With r2SCAN meta-GGA, we obtain for cubic Mn2TaAl (Fm-3m) a sizes of spin moments (with spin-orbit coupling, Mn) of 2.94 μB, a sizes of spin moments (with spin-orbit coupling, Ta) of 0.80 μB and a net spin moment (with spin-orbit coupling) of 4.57 μB per formula unit. Calculations on CuN4O10 (P21/m) with r²SCAN+U+rVV10 yield an energy above hull of 17 meV/atom and a density of 2.69 g/cm³. Calculations on trigonal FeAuSn2 (P-3m1) with r2SCAN meta-GGA yield an interband ε2 (3 eV) of 15 and an interband ε2 (5 eV) of 4.9. Calculations on Ti4NbNi5Sn5 (R3m) with r2SCAN meta-GGA yield a nearest neighbours (Ti–Ni) of 2.53 Å, a nearest neighbours (Ni–Sn) of 2.54 Å and a nearest neighbours (Nb–Ni) of 2.56 Å. With r2SCAN meta-GGA, we obtain for LaOs4Sb12 (Im-3) a calculated band gap of 0.00 eV. As measured, it has a band gap of 0 eV (filled skutterudite, a metal, no gap). With r2SCAN meta-GGA, we obtain for tetragonal Pd4PtSb2 (P4/mmm) a mean Bader basin volume (Pd) of 17.2 Å³, a mean Bader basin volume (Pt) of 18.4 Å³ and a mean Bader basin volume (Sb) of 17.9 Å³. Calculations on orthorhombic Ta2NiTe5 (Cmcm) with r²SCAN+rVV10 yield an absorption of a small sphere in water (400 to 700 nm) of 14 μm²/μm³ and an absorption of a small sphere in water (700 to 1350 nm) of 5.0 μm²/μm³. With r²SCAN+rVV10 shifted to the HSE06 gap, we obtain for KLiCeSe3 (P21/m) a calculated onset above band gap of 0.28 eV, an onset of direct absorption at 10 per μm of 2.43 eV, a direct absorption at 589 nm of 0.77 per μm and an efficiency of an ideal solar cell 0.5 μm thick by direct absorption of 17.8 %. With r2SCAN meta-GGA, we obtain for orthorhombic CrFe5Ir6 (Immm) an electrons per atom (filled shells, Cr 3d) of 4.9, a band centre from the Fermi level (filled shells, Cr 3d) of -2.57 eV, an electrons per atom (filled shells, Fe 3d) of 6.4, a band centre from the Fermi level (filled shells, Fe 3d) of -3.85 eV, an electrons per atom (filled shells, Ir 5d) of 8.1 and a band centre from the Fermi level (filled shells, Ir 5d) of -3.42 eV. Calculations on HfCu4Ag (F-43m) with r2SCAN meta-GGA yield a states at the Fermi level per eV per atom of its element (Hf 5d) of 1.05, a states at the Fermi level per eV per atom of its element (Cu 3d) of 0.15 and a states at the Fermi level per eV per atom of its element (Ag 4d) of 0.057. With r2SCAN meta-GGA, we obtain for Rb3H3P2O8 (C2/m) a nearest neighbours (H–O) of 1.20 Å, a nearest neighbours (P–O) of 1.51 Å and a nearest neighbours (Rb–O) of 2.84 Å. Calculations on C15H11AsOS2 (Cc) with r²SCAN+rVV10 yield an electrons per atom (filled shells, C 2p) of 2.8, a band centre from the valence band top (filled shells, C 2p) of -5.01 eV, an electrons per atom (filled shells, H 1s) of 0.7, a band centre from the valence band top (filled shells, H 1s) of -6.23 eV, an electrons per atom (filled shells, As 4s) of 1.5 and a band centre from the valence band top (filled shells, As 4s) of -9.49 eV. With r²SCAN+rVV10, we obtain for rhombohedral BaYTe2 (R3m) a states at the Fermi level per eV per atom of its element (Ba 5d) of 1.10, a states at the Fermi level per eV per atom of its element (Y 4d) of 1.17, a states at the Fermi level per eV per atom of its element (Te 5s) of 0.006 and a states at the Fermi level per eV per atom of its element (Te 5p) of 0.063. Calculations on monoclinic InMoF6 (C2/m) with HSE06 hybrid DFT yield a sizes of the largest moments within atomic spheres (Mo) of 1.74 μB. Calculations on triclinic TaP4S6Cl5 (P-1) with r²SCAN+rVV10 yield a field gradient Vzz (Ta) of 22.0 ×10²¹ V/m², a field gradient's asymmetry (Ta) of 0.16, a quadrupole coupling size (Ta) of 1686 MHz and a highest NQR line (Ta) of 360 MHz. With r2SCAN meta-GGA, we obtain for tetragonal Zr2PdZn (P4/mmm) a states at the Fermi level per eV per atom of its element (Zr 4d) of 1.16, a states at the Fermi level per eV per atom of its element (Pd 4d) of 0.37 and a states at the Fermi level per eV per atom of its element (Zn 3d) of 0.012. Calculations on orthorhombic Cu2AgGa2 (Cmmm) with r2SCAN meta-GGA yield an interband ε2 (0.5 eV) of 48, an interband ε2 (0.75 eV) of 43, an interband ε2 (1 eV) of 34, an interband ε2 (1.25 eV) of 29, an interband ε2 (1.5 eV) of 24 and an interband ε2 (2 eV) of 17. With r²SCAN+rVV10, we obtain for rhombohedral Na2AgYI6 (R3) an electrons per atom (filled shells, Ag 4d) of 9.9, a band centre from the valence band top (filled shells, Ag 4d) of -2.39 eV, an electrons per atom (filled shells, Y 4d) of 1.7, an electrons per atom (filled shells, I 5p) of 5.5 and a band centre from the valence band top (filled shells, I 5p) of -1.35 eV. With r²SCAN+U, we obtain for bonshtedtite (Na3Fe(CO3)(PO4)) an electron density of states mass of 1.1 m_e, an effective density of conduction states at 300 K of 3e+19 per cm³, a distance to the next conduction band of its spin of 0.05 eV, a hole density of states mass of 37 m_e, an effective density of valence states at 300 K of 5.6e+21 per cm³ and a distance to the next valence band of its spin of 0.00 eV. Calculations on triclinic Ca3Mn2W2O12 (P1) with HSE06 hybrid DFT yield a sizes of the largest moments within atomic spheres (Mn) of 3.28 μB. Calculations on Ni4RhZn5 (P4/mmm) with r2SCAN meta-GGA yield a volume of 11.9 Å³/atom. Calculations on cubic perovskite AgNiF3 with r²SCAN+U yield a nearest neighbours (Ni–F) of 1.97 Å and a nearest neighbours (Ag–F) of 2.79 Å. With r2SCAN meta-GGA, we obtain for hexagonal LaPdZn (P6_3/mmc) a nearest neighbours (Pd–Zn) of 2.58 Å and a nearest neighbours (La–Pd) of 3.24 Å. With r²SCAN+rVV10, we obtain for trigonal BaCu2GeSe4 (P3_121) a quadrupole coupling size (Cu) of 8.66 MHz, a highest NQR line (Cu) of 4.68 MHz, a field gradient Vzz (Ge) of -1.39 ×10²¹ V/m², a field gradient's asymmetry (Ge) of 0.57, a quadrupole coupling size (Ge) of 6.61 MHz and a highest NQR line (Ge) of 1.07 MHz.